DFT results

* α-Bi<sub>2</sub>O<sub>3</sub> (P2<sub>1</sub>/c, monoclinic), at p = 5 GPa: DD-RSH-CAM computed band gap 3.52 eV [lab value: Bi2O3 (P21/c) at ambient pressure: band gap 2.8 eV (approximate)]
* chalcopyrite GaAgS<sub>2</sub>, uniaxial strain ε = +1.5% along [001]: r2SCAN+D3(BJ) lowest optical phonon at the zone centre (negative if imaginary) 32.56 cm⁻¹, mean electronic relative permittivity 6.269, long-wavelength refractive index (mean over directions) 2.504 [lab value: unstrained GaAgS2 (chalcopyrite, I-42d): electronic permittivity 5.7, refractive index 2.32]
* EuSi<sub>2</sub> (I4/mmm, tetragonal): HSE06 computed band gap 0.00 eV
* Sn<sub>3</sub>Mg<sub>4</sub>GeSb<sub>8</sub> (P1, triclinic): PBEsol hole mass (harmonic mean over directions) 0.116 m_e, shear modulus (Hill average) 15.76 GPa, Young's modulus (Hill average) 41.76 GPa, Poisson's ratio (Hill average) 0.325, longitudinal speed of sound in a polycrystal 3.616 km/s
* Cu3Au-type Pt<sub>3</sub>V, uniaxial strain ε = -2% along [111]: PBEsol+DMFT largest lasting moment of a d shell in the paramagnet 1.341 μB, largest instantaneous moment of a d shell 2.212 μB, mass enhancement of the quasiparticles 2.070
* NiCoS2 (P-4m2), +1% uniaxial strain along [100]: optB88-vdW density of states within about 0.4 eV of the Fermi level 1.037 states/eV per atom, largest spin moment on one atom 1.253 μB
* Al<sub>2</sub>GaInN<sub>4</sub> (P-42m, tetragonal), (001) biaxial strain, ε = +1%: PBEsol energy relative to the unstrained cell 1.602 meV/atom, mean in-plane stress, positive in tension 2.199 GPa
* zircon-type HfSiO<sub>4</sub>, (100) biaxial strain, ε = +1%: RS-DDH computed smallest direct gap 8.413 eV
* MgS (P4<sub>2</sub>/mnm, tetragonal): r2SCAN+D3(BJ) computed smallest direct gap 4.080 eV
* Ti<sub>2</sub>YGe<sub>2</sub> (I4/mmm, tetragonal): HSE06 lowest optical phonon at the zone centre (negative if imaginary) 141.8 cm⁻¹
* CdMn<sub>3</sub>N (Pm-3m, cubic): LDA (remark: not the ground state) energy of formation -0.19 eV per atom
* SrAgO2 (C2/m), +2.4% uniaxial strain along [001]: PBEsol (remark: doubtful) static permittivity 19.1
* Pd<sub>7</sub>Co (Fm-3m, cubic): HSE06 bulk modulus 168 GPa
* AlGaScN<sub>3</sub> (Imm2, orthorhombic): PBEsol lowest optical phonon at the zone centre (negative if imaginary) 162.2 cm⁻¹, mean electronic relative permittivity 7.904, long-wavelength refractive index (mean over directions) 2.811
* KCsSbH (P3m1, trigonal): PBEsol computed band gap 0.97 eV
* ZnAu<sub>2</sub>Sr<sub>2</sub>Si<sub>5</sub> (Amm2, orthorhombic): vdW-DF (remark: doubtful) energy of mixing from SrAuZn3 and SrAuSi3 in the I4mm structure 21.84 meV/atom
* InAgHf<sub>2</sub> (P4/mmm, tetragonal): PBEsol elastic Debye temperature 248.6 K
* Pt<sub>3</sub>RhCa<sub>2</sub> (R-3m, rhombohedral), under +4.5% shear between [1-100] and [0001]: PBEsol+DMFT largest lasting moment of a d shell in the paramagnet 0.054 μB, largest instantaneous moment of a d shell 1.124 μB, mass enhancement of the quasiparticles 1.058
* NaBaSF (P4/nmm), +3.6% uniaxial strain along [001]: r2SCAN+D3(BJ) static permittivity 10.4
* Ni<sub>3</sub>IrLu<sub>2</sub> (R-3m, rhombohedral): HSE06 density of states within about 0.2 eV of the Fermi level 0.516 states/eV per atom, shear modulus (Hill average) 52.36 GPa, Young's modulus (Hill average) 141.2 GPa, elastic constant C11 234.8 GPa, elastic constant C12 129.8 GPa, elastic constant C13 108.0 GPa
* MgSrSeTe (R3m, rhombohedral): PBEsol (remark: without LO-TO splitting) top optical phonon 235 cm⁻¹
* InCu<sub>4</sub>Lu (F-43m, cubic): PBEsol volume 14.7 Å³ per atom
* InAlO3 (P63/mmc): LDA shear modulus (Hill average) 96.18 GPa, Young's modulus (Hill average) 250.8 GPa, elastic constant C11 321.1 GPa, elastic constant C12 167.8 GPa, elastic constant C13 149.3 GPa
* Nb<sub>2</sub>Ti<sub>2</sub>SeS (Imma, orthorhombic): HSE06+D3(BJ) computed band gap 0.00 eV